Computed values

the aqueous cleavage of the Ge-H bond of GeH3-H by HF2⁻, 3 further explicit waters, etchant at 1 mol/L, direct path with no adduct by LC-ωPBE-D3(BJ)/SMD//B3LYP-D4 (remark: this method missed its lab check; the change with temperature is unreliable; ωB97M-V's barriers for Ge and SiGe are far above those from measured etch rates) -> log10 of the pseudo-first-order Eyring rate constant per bond in s⁻¹ at 80 °C and 1 mol/L etchant -8.1
aqueous-phase scission of the germanium–silicon bond in GeH(GeH₃)(SiH₃)-SiH₃ (a molecular model for SiGe) by the HF₂⁻ ion, with 3 extra water molecules treated explicitly, 1 mol L⁻¹ etchant, direct pathway involving no adduct by PBE0-D3(BJ)/SMD//B3LYP-D4 (remark: this method missed its lab check; the change with temperature is unreliable; ωB97M-V's barriers for Ge and SiGe are far above those from measured etch rates) -> log10 of the pseudo-first-order Eyring rate constant per bond in s⁻¹ at 80 °C and 1 mol/L etchant -15.0
the aqueous cleavage of the In-As bond of In(OH)2(H2O)-AsH2 (a cluster model of InAs) by OH⁻, 3 further explicit waters, etchant at 1 mol/L, hydrolysis by LC-ωPBE-D3(BJ)/SMD//B3LYP-D4 (remark: this method missed its lab check; the change with temperature is unreliable; the metal has fewer neighbors than in many solids, so may react far more easily than its film; the metal may hold too few waters; ωB97M-V's barriers on metals are below measured ones) -> log10 of the pseudo-first-order Eyring rate constant per bond in s⁻¹ at 80 °C and 1 mol/L etchant -3.1
the aqueous cleavage of the Sn-O bond of Sn(CH3)(OH)2-OSn(OH)2CH3 (a cluster model of a tin-oxo resist) by two HF, 3 further explicit waters, etchant at 1 mol/L, its parts already together, a path on which the metal first binds the new group by ωB97M-V/C-PCM//B3LYP-D4 (remark: this method missed its lab check; the change with temperature is unreliable; the metal has fewer neighbors than in many solids, so may react far more easily than its film; the metal may hold too few waters; ωB97M-V's barriers on metals are below measured ones; forms with a further bridge, which can be much lower, were left out) -> per-bond log10 TST rate (rate in s⁻¹) for 1 M preassociated etchant at T = 80 °C 5.9
aqueous cleavage of the Si-Si bond of SiH(OH)-SiH2 in the ring SiH(OH)(SiH2)4 (a cluster model of amorphous silicon) by F⁻, associative pathway, 3 additional explicit waters, etchant concentration 1 mol/L by PBE0-D3(BJ)/SMD//B3LYP-D4 (remark: this method missed its lab check; the change with temperature is unreliable) -> log10 of the pseudo-first-order Eyring rate constant per bond in s⁻¹ at 80 °C and 1 mol/L etchant 4.7
oxidation of the Si–Si bond in the silicon cluster model SiH₂(OH)-SiH(SiH₃)₂ by HO₂⁻ in aqueous solution, with 3 extra water molecules treated explicitly, 1 mol L⁻¹ etchant, oxidation via a multistep mechanism by PBE0-D3(BJ)/SMD//B3LYP-D4 (remark: this method missed its lab check; the change with temperature is unreliable) -> log10 of the pseudo-first-order Eyring rate constant per bond in s⁻¹ at 80 °C and 1 mol/L etchant 7.0
aqueous-phase scission of the germanium–silicon bond in GeH(SiH₃)(OH)-SiH₃ (a molecular model for SiGe) by the OH⁻ ion, associative pathway, 3 additional explicit waters, etchant concentration 1 mol/L by r2SCAN-D4/SMD//B3LYP-D4 (remark: this method missed its lab check; the change with temperature is unreliable; ωB97M-V's barriers for Ge and SiGe are far above those from measured etch rates) -> log10 of the pseudo-first-order Eyring rate constant per bond in s⁻¹ at 80 °C and 1 mol/L etchant -0.8
aqueous cleavage of the Si-O bond of Si(OCH3)2(CH2OC(O)(C(CH3)(=CH2)))-OCH3 by acid hydrolysis with H3O⁺, associative pathway, 3 additional explicit waters, etchant concentration 1 mol/L by ωB97M-V/C-PCM//B3LYP-D4 (remark: this method missed its lab check; the change with temperature is unreliable; probably too high, as the hydronium must stay beside the bond) -> log10 of the pseudo-first-order Eyring rate constant per bond in s⁻¹ at 80 °C and 1 mol/L etchant 1.5, log10 of the pseudo-first-order Eyring rate constant per bond in s⁻¹ at 160 °C and 1 mol/L etchant 1.7
rupture of the silicon–oxygen bond of the low-k organosilicate model compound Si(CH₃)₃-OSiH₃ by H₂SO₄ in an aqueous medium, extra explicit H2O: 3, etchant: 1 mol/L, preassociated, pathway: direct, no adduct by ωB97M-V/C-PCM//B3LYP-D4 (remark: this method missed its lab check; the change with temperature is unreliable) -> per-bond log10 TST rate (rate in s⁻¹) for 1 M preassociated etchant at T = 80 °C -1.1, per-bond log10 TST rate (rate in s⁻¹) for 1 M preassociated etchant at T = 160 °C 0.0
wet-chemical scission of the organosilicate low-k model compound Si(OSiH₃)₂(CH₃)–OSiH₃ at its Si–O bond by F⁻ plus NH₄⁺ in aqueous medium, with 3 extra water molecules treated explicitly, 1 mol L⁻¹ preassembled etchant, via an associative pathway by LC-ωPBE-D3(BJ)/SMD//B3LYP-D4 (remark: this method missed its lab check; the change with temperature is unreliable) -> per-bond log10 TST rate (rate in s⁻¹) for 1 M preassociated etchant at T = 80 °C -0.9
hydrolytic cleavage in water of the germanium–hydrogen bond of germanium modeled as a Ge(GeH₃)₃–H cluster, direct reaction in pure water with 3 more waters included explicitly, no intermediate adduct by ωB97M-V/C-PCM//B3LYP-D4 (remark: this method missed its lab check; the change with temperature is unreliable; ωB97M-V's barriers for Ge and SiGe are far above those from measured etch rates) -> log10 of the per-bond transition state theory rate in s⁻¹ at 80 °C in pure H2O -19.8, log10 of the per-bond transition state theory rate in s⁻¹ at 160 °C in pure H2O -15.4
aqueous cleavage of the Si-N bond of Si(NH2)2(OH)-NHSiH3 (a cluster model of silicon nitride) by acetic acid, associative pathway, 3 additional explicit waters, etchant concentration 1 mol/L by LC-ωPBE-D3(BJ)/SMD//B3LYP-D4 (remark: this method missed its lab check; the change with temperature is unreliable; probably overstates the barrier, as another protonated group would leave first; ωB97M-V's Si-N barriers are far below those from measured etch rates) -> log10 of the pseudo-first-order Eyring rate constant per bond in s⁻¹ at 80 °C and 1 mol/L etchant 4.6
aqueous cleavage of the Si-O bond of Si(CH(CH3)2)(OH)2-OSiH3 (a cluster model of a low-k film or a silane's monolayer) by OH⁻, associative pathway, 3 additional explicit waters, etchant concentration 1 mol/L by LC-ωPBE-D3(BJ)/SMD//B3LYP-D4 (remark: this method missed its lab check; the change with temperature is unreliable) -> log10 of the pseudo-first-order Eyring rate constant per bond in s⁻¹ at 80 °C and 1 mol/L etchant 2.9
the aqueous cleavage of the Si-O bond of SiH(SiH3)2-OH (a cluster model of silicon) by HF with H3O⁺, 3 further explicit waters, etchant at 1 mol/L, its parts already together, associative path by ωB97M-V/C-PCM//B3LYP-D4 (remark: this method missed its lab check; the change with temperature is unreliable) -> per-bond log10 TST rate (rate in s⁻¹) for 1 M preassociated etchant at T = 80 °C 4.6
NH₃ attack on a Si(OH)₃-OSiH₃ cluster representing SiO₂ with Si–O bond rupture in aqueous medium, associative pathway, 3 additional explicit waters, etchant concentration 1 mol/L by PBE0-D3(BJ)/SMD//B3LYP-D4 (remark: this method missed its lab check; the change with temperature is unreliable) -> log10 of the pseudo-first-order Eyring rate constant per bond in s⁻¹ at 80 °C and 1 mol/L etchant -4.9
Si-Si scission by OH⁻(aq) (Si model cluster: SiH₂(OH)-Si(SiH₃)₃), associative pathway, 3 additional explicit waters, etchant concentration 1 mol/L by r2SCAN-D4/SMD//B3LYP-D4 (remark: this method missed its lab check; the change with temperature is unreliable) -> log10 of the pseudo-first-order Eyring rate constant per bond in s⁻¹ at 80 °C and 1 mol/L etchant 4.1